Formula & Method & Remark & Shortest interatomic distance to Ti at the equilibrium adsorption site (lowest in energy) [angstrom] & h$_{ad}$ at the global-minimum site (zero at the clean surface's outermost atom) [angstrom] & Size of the adatom's Hirshfeld spin moment at its lowest-energy binding site [μ_B] \\
\hline
a single Ir adatom on Ti(0001) & PBEsol & the program warned about an electronic state & 2.34 & 1.61 & 0.00 \\